Simulation summary

With PBEsol, we obtain for the band of the O-H stretch of hydrogen-bonded OH bonded to Si (one mode per cell) at the reacting site before the step O-H* + Si(nPr)(OMe)3 → O-Si(nPr)(OMe)2* + MeOH on amorphous SiO2 with 4.1 OH per nm² (1.5 nm² cell) (remark: one small patch, and a learned potential made the glass) a mean length of the stretching bonds of 0.991 Å.

Calculations on the band of the symmetric N-H stretch of NH2 bonded to Si (one mode per cell) at the reacting site after the step NH3(g) → NH2* + H* (at the two atoms of one dimer (bare Si and bare Si)) on bare Si(001)-2×1 (slab model with a cell area of 2.4 nm²) with r2SCAN+rVV10 (remark: the product may have lower forms) yield a mean length of the stretching bonds of 1.010 Å and a Cartesian force constant between the bond's two atoms (along the bond) of 42.5 eV/Å².

With rev-vdW-DF2, we obtain for the band of the Ge-S stretch of SH bonded to Ge (mixed with the motion of the slab's own bonds; 4 modes per cell) on Ge(100)-(2×1), with one SH and one H on each dimer, and every SH on the same side of the row (1.3 nm² cell) a mean length of the stretching bonds of 2.268 Å.

With rev-vdW-DF2, we obtain for the band of the antisymmetric Si-N stretch of NH bonded to two Si (one mode per cell) at the reacting site after the step N-H* + Si(nPr)Cl3 → N-Si(nPr)Cl2* + HCl on β-phase Si3N4 (0001) surface with areal densities of 6.0 NH2/nm² and 6.0 NH/nm² (slab model with a cell area of 1.5 nm²) (remark: the product may have lower forms) a mean length of the stretching bonds of 1.709 Å.